Q: What does DFT-PBEsol give for trigonal Hg5PbS6 (P3m1) (remark: doubtful)?
A: The volume is 26.8 Å³/atom.

Task: estimate the SevenNet-0 (machine-learned potential) result for tetragonal CuMnYAs2 (I-4m2) (remark: not the ground state).
Answer: formation energy -0.57 eV/atom

Q: What does DFT-PBEsol give for orthorhombic InSb (Cmcm) (+4.5% [010]/[100] shear strain)?
A: The density of states within about 0.4 eV of the Fermi level is 0.392 states/eV per atom and the shear stress is 1.239 GPa.

Task: estimate the DD-r2SCANH result for CSe2 (Pbcn).
Answer: calculated smallest direct gap 4.259 eV